Simulation summary

Hf2CoAuSn2 (#160) was studied in DFT (PBEsol), where its electron effective mass equals 1.02 m_e.
Within MS2, a sheet of Sn2BiNbO6 (#146) (1 layer) is found to have an electron effective mass of 7.16 m_e.
A sheet of CdI2-type MgI2 (P-3m1) (2 layers) was studied in PW91 (remark: doubtful: the result may have an error that comes from the set-up or the analysis), where its electron effective mass equals 0.41 m_e.
Within PW91, LaLuZr2O7 (#74) is found to have an electron effective mass of 0.66 m_e.
A sheet of Sb2Se3 (#62) (2 layers) was studied in DFT (LDA) (remark: doubtful), where its electron effective mass equals 0.19 m_e.
Within DFT (PBE), BaSrSnTiO6 (#216) is found to have an electron effective mass of 0.47 m_e.
Y2TaNbO8 (C2) was studied in DFT (PBE), where its electron effective mass equals 3.21 m_e.
InGa2Al3P6 (#8) was studied in DFT (PBEsol) (remark: doubtful), where its electron effective mass equals 0.35 m_e.
A sheet of Sn2Ge2SSe3 (Pm) (2 layers) was studied in GLLB-SC, where its electron effective mass equals 0.27 m_e.
ordered Sn0.25Si0.75S0.25Se1.75 (#1) was studied in DFT (r2SCAN), where its electron effective mass equals 1.27 m_e.
A sheet of ordered AlSe0.5S0.5 (#186) (2 layers) was studied in DFT (LDA), where its electron effective mass equals 0.48 m_e.
Pb3HfZrTiO9 (#156) was studied in mBJ, where its electron effective mass equals 1.98 m_e.
Ga2Al4P2SbAs3 (#1) was studied in DFT (r2SCAN) (remark: doubtful), where its electron effective mass equals 0.34 m_e.
Within PBE+D3, ordered Al0.5Ga0.5As0.75Sb0.25 (#25) is found to have an electron effective mass of 0.13 m_e.
Within GLLB-SC, ordered ZnSn0.5Si0.25Ge0.25N2 (#1) is found to have an electron effective mass of 0.18 m_e.
Within DFT (PBEsol), HfSnGe2O8 (#10) is found to have an electron effective mass of 0.26 m_e.